Simulation summary

1T-ZrS2 monolayer, free-standing, with adjacent upper-face and lower-face S vacancies at minimum separation and one Sr atom; r2SCAN+rVV10 (remark: this method missed its lab check; includes a lasting relaxation of the sheet; the empty opening is metastable); −ΔE_ads at the most stable site, relative to the free atom: 3.76 eV; saddle-point energy for permeation relative to the free atom: -2.14 eV; ΔE at the most stable site vs. bulk Sr: -1.78 eV; relative energy of the pass-through transition state (zero: Sr atom in its bulk): -0.17 eV; most favorable site energy, adatom on the perfect sheet as reference: 0.38 eV; energy difference between the penetration transition state and an adatom on the pristine sheet, positive if the transition state is higher: 2.00 eV
hexagonal elemental ruthenium (P63/mmc, no. 194), interstitial N paired with Al substituting for Ru, 96-site supercell, 4.53 Å apart, sharing 1 host neighbour, N beside 6 Ru; RPBE on rescaled r2SCAN geometries (remark: not checked against measurements; the interaction reaches far, so further shells and periodic images may matter; may not be converged with the k-mesh); binding energy Eb (positive values indicate an attractive interaction): 0.060 eV
cubic aluminium (Fm-3m, no. 225), interstitial B paired with Ti substituting for Al, 108-site supercell, 2.18 Å apart, sharing 4 host neighbours, B beside 5 Al; PBEsol on rescaled r2SCAN geometries (remark: not checked against measurements; the interaction reaches far, so further shells and periodic images may matter); binding energy Eb (positive values indicate an attractive interaction): 0.297 eV
orthorhombic nickel monosilicide (Pnma, no. 62), interstitial H paired with C sitting off-centre in the Ni vacancy, MnP type structure, 96-site supercell, 2.28 Å apart, sharing no host neighbours, C beside 4 Si and 1 Ni, H beside 2 Ni and 1 Si; PBEsol on rescaled r2SCAN geometries (remark: not checked against measurements; may include binding to the vacancy beside C; the interaction reaches far, so further shells and periodic images may matter); binding energy Eb (positive values indicate an attractive interaction): 0.253 eV
cubic columbium (Im-3m, no. 229), H-N interstitial pair, 108-site supercell, 3.74 Å apart, sharing 1 host neighbour, H beside 4 Nb, N beside 6 Nb; r2SCAN meta-GGA (remark: not checked against measurements; the interaction reaches far, so further shells and periodic images may matter); binding energy Eb (positive values indicate an attractive interaction): 0.040 eV
one Sr atom on defect-free freestanding single-layer GaSe; RPBE on r2SCAN+rVV10 geometries (remark: the same calculation in r2SCAN+rVV10 missed its lab check); −ΔE_ads at the most stable site, relative to the free atom: 0.95 eV; saddle-point energy for permeation relative to the free atom: 1.45 eV
single V atom on unsupported 1H-phase WS2 monolayer with a W vacancy and three of the S atoms bonded to it also missing, cut from the upper face; RPBE on r2SCAN+rVV10 geometries (remark: the same calculation in r2SCAN+rVV10 missed its lab check); −ΔE_ads at the most stable site, relative to the free atom: 6.40 eV; most favorable site energy, adatom on the perfect sheet as reference: -4.85 eV
Mo (Im-3m), Ta-C pair (Ta on Mo's site and interstitial C), 108-site supercell, 1.99 Å apart, sharing 4 host neighbours, C beside 5 Mo; r2SCAN meta-GGA (remark: not checked against measurements); binding energy Eb (positive values indicate an attractive interaction): -0.239 eV